{"formula": "ScMoN₃", "sg": "Cmcm", "xc": "r2SCAN", "hole eff. mass (directional harmonic avg.) [m_e]": 0.598}
{"formula": "Cs₄RbCuO₂Se", "sg": "P4/mmm", "xc": "r2SCAN", "remark": "doubtful", "hole eff. mass (directional harmonic avg.) [m_e]": 2.371}
{"formula": "Cd3Zn3Se2Te4", "sg": "Cm", "xc": "r2SCAN", "hole eff. mass (directional harmonic avg.) [m_e]": 0.266}
{"formula": "Ag2ZnGeS2Se2", "sg": "Fmm2", "xc": "HSE06", "remark": "doubtful", "hole eff. mass (directional harmonic avg.) [m_e]": 0.361}
{"formula": "SnSiO₄", "sg": "P6₃", "xc": "r²SCAN+D3(BJ)", "hole eff. mass (directional harmonic avg.) [m_e]": 2.993, "highest zone-center phonon frequency of the computed cell [cm⁻¹]": 1161}
{"formula": "Rb₂CdF₄", "sg": "I4/mmm", "xc": "r2SCAN", "hole eff. mass (directional harmonic avg.) [m_e]": 1.006}
{"formula": "BaGeS₂", "sg": "Pm", "xc": "GLLB-SC", "hole eff. mass (directional harmonic avg.) [m_e]": 1.357}
{"formula": "Na2HfCl4Br2", "sg": "I4/m", "xc": "AM05", "remark": "doubtful", "hole eff. mass (directional harmonic avg.) [m_e]": 2.221}
{"formula": "AgIn₂AsS₂", "sg": "I4̄m2", "xc": "r2SCAN", "remark": "doubtful: the gap is so narrow that the bands may be inverted", "hole eff. mass (directional harmonic avg.) [m_e]": 0.125}
{"formula": "BaMgO₂", "sg": "P4/nmm", "xc": "r2SCAN", "remark": "doubtful", "hole eff. mass (directional harmonic avg.) [m_e]": 1.456}
{"formula": "magnesium metagermanate (MgGeO₃)", "sg": "P2₁/m", "xc": "rev-vdW-DF2", "hole eff. mass (directional harmonic avg.) [m_e]": 3.704, "G_VRH [GPa]": 28.24, "E_Hill [GPa]": 73.31, "Poisson's ratio νH in the Hill approximation": 0.298}
{"formula": "LiCuGa2SeS3", "sg": "Cm", "xc": "PBEsol", "remark": "doubtful", "hole eff. mass (directional harmonic avg.) [m_e]": 0.510}
{"formula": "SnSi7Ge2", "sg": "Cm", "xc": "HSE06", "hole eff. mass (directional harmonic avg.) [m_e]": 0.204, "ΔH_mix relative to SnGe₉ (Imm2) and SnSi₉ (Imm2) [meV per atom]": 10.45}
{"formula": "Li₂CaMgBr₄Cl₂", "sg": "P1", "xc": "EV93", "remark": "doubtful", "hole eff. mass (directional harmonic avg.) [m_e]": 2.277}
{"formula": "BaTiP₂O₈", "sg": "P3̄m1", "xc": "LDA+U", "remark": "doubtful", "hole eff. mass (directional harmonic avg.) [m_e]": 2.486}
{"formula": "Mg₃BeO₄", "sg": "P6₃mc", "xc": "mBEEF", "hole eff. mass (directional harmonic avg.) [m_e]": 1.223, "ΔH_mix relative to BeO (P63mc) and MgO (P63mc) [meV per atom]": 61.49}
{"formula": "Zn₂SiGeN₄", "sg": "Pc", "xc": "vdW-DF3-opt1", "hole eff. mass (directional harmonic avg.) [m_e]": 1.075}
{"formula": "ScGaIn₂S₆", "sg": "Pm", "xc": "PBEsol", "remark": "doubtful", "hole eff. mass (directional harmonic avg.) [m_e]": 0.822}
{"formula": "Sn₄PbTe₅", "sg": "I4", "xc": "MVS", "hole eff. mass (directional harmonic avg.) [m_e]": 0.035}
{"formula": "CaSnPbTe₃", "sg": "Imm2", "xc": "r²SCAN+SOC", "remark": "doubtful", "hole eff. mass (directional harmonic avg.) [m_e]": 0.152}
{"formula": "Rh₄Sb₃AsSe₄", "sg": "R3", "xc": "r²SCAN+SOC", "hole eff. mass (directional harmonic avg.) [m_e]": 0.351, "ΔH_mix relative to RhSbSe (P213) and RhAsSe (P213) [meV per atom]": 18.79}
{"formula": "dicesium pentafluoroaluminate (Cs₂AlF₅)", "sg": "P4/mmm", "xc": "PBEsol+D3(BJ)", "hole eff. mass (directional harmonic avg.) [m_e]": 3.349, "G_VRH [GPa]": 20.44, "E_Hill [GPa]": 51.27, "elastic stiffness constant C11 [GPa]": 57.74, "elastic stiffness constant C12 [GPa]": 7.87}
{"formula": "Ag₂PbZrS₂Se₂", "sg": "C2", "xc": "MGGAC", "hole eff. mass (directional harmonic avg.) [m_e]": 0.369}
{"formula": "SrCa₂N₂", "sg": "P3̄m1", "xc": "GLLB-SC", "hole eff. mass (directional harmonic avg.) [m_e]": 1.886}